DFT results

bare Ru(0001), surface Ru atom (bonded to 9 Ru, and to N of the adsorbate; level with the adsorbate-free surface's top heavy atom) beside intact adsorbed imidazole, coverage 0.99 per nm² / r2SCAN on r2SCAN+rVV10 geometries / ground-state q<sub>Bader</sub>(Ru): 0.13 e / final-state Bader charge of Ru, including the core-hole charge: -0.16 e
TaC (tantalum monocarbide) (space group Fm-3m), vacancy-mediated Ru diffusion, substitutional on the Ta site, paired with V_Ta / r²SCAN / Bader charge on Ru at the saddle point: 0.48 e / local magnetic moment on Ru in the transition state: 0.0 Bohr magnetons / relaxation volume at the saddle point: 4.8 Å^3 / closest Ru-C contact in the saddle-point configuration: 2.00 Å
interstitial Ru in amorphous Si<sub>3</sub>N<sub>4</sub>, charge state +1, averaged over the lowest-energy site in each cell / r²SCAN (remark: a learned potential made the glass; the guest binds to a flaw of the glass in some cells) / net atomic charge of Ru from Bader analysis: 0.38 e / net magnetic moment (spin): 1 Bohr magnetons
clean RuAl(110), surface Ru atom (bonded to 6 Al and 4 Ru, and to Ti of the adsorbate; 0.2 Å below the adsorbate-free surface's top heavy atom) beside intact adsorbed TiCl4, at a coverage of 1.00/nm² / r2SCAN on r2SCAN+rVV10 geometries (remark: partly dissociated, with a bond stretched by over 18%; at best metastable, as a reacted form is lower) / ground-state q<sub>Bader</sub>(Ru): -1.85 e / final-state Bader charge of Ru, including the core-hole charge: -1.78 e
interstitial Ru in amorphous Zr<sub>2</sub>Al<sub>2</sub>O<sub>7</sub>, charge state 0, averaged over the lowest-energy site in each cell / r²SCAN (remark: a learned potential made the glass) / net atomic charge of Ru from Bader analysis: 0.26 e / net magnetic moment (spin): 0 Bohr magnetons
interstitial Ru in amorphous Nb<sub>2</sub>O<sub>5</sub>, net charge 0, mean of the cells / r²SCAN (remark: a learned potential made the glass) / Bader atomic charge of Ru at the TS of the hop: 0.72 e / total magnetization at the diffusion saddle point: 0 Bohr magnetons / Ru nearest-neighbor distance at the top of the migration barrier: 1.99 Å / E<sub>strain</sub> of the glass (transition state of migration): 3.39 eV
MoSi<sub>2</sub> (moly disilicide) (space group I4/mmm), vacancy-mediated Ru diffusion, substitutional on the Mo site, paired with V_Mo / r²SCAN / Bader charge on Ru at the saddle point: -0.78 e / local magnetic moment on Ru in the transition state: 0.0 Bohr magnetons / relaxation volume at the saddle point: 5.6 Å^3 / closest Ru-Si contact in the saddle-point configuration: 2.53 Å / closest Ru-Mo contact in the saddle-point configuration: 3.10 Å
Re (space group P63/mmc), Ru migration by the vacancy mechanism, on Re's site, paired with a vacancy of Re / r²SCAN / ruthenium Bader net charge in the minimum-energy state: -0.27 e / μ(Ru) in the lowest-energy state: 0.0 Bohr magnetons / ground-state relaxation volume: -5.9 Å^3 / shortest Ru–Re interatomic distance in the most stable configuration: 2.70 Å